GGA-PBE run on BaMgSnS4 (I-4) finished: density = 3.37 g/cm³, cohesive energy = 3.90 eV/atom
r2SCAN+rVV10 run on Ba2ScO3I (P4/nmm) finished: density = 5.52 g/cm³, energy above competing phases = 0 meV/atom, cohesive energy = 5.82 eV/atom